Calculated properties

## O$_2$PbTl$_2$ (space group R$\bar{3}$m, rhombohedral)
optB86b-vdW results
formation energy: -0.80 eV atom⁻¹

## As$_3$RbZn$_4$ (space group P4/mmm, tetragonal)
r²SCAN+rVV10 results
formation energy: -0.38 eV atom⁻¹

## CRe$_2$Si$_2$Th$_2$ (space group C2/m, monoclinic)
r²SCAN results
formation energy: -0.66 eV atom⁻¹

## Al$_3$BC$_3$ (space group P6$_3$cm, hexagonal)
r²SCAN results
formation energy: -0.21 eV atom⁻¹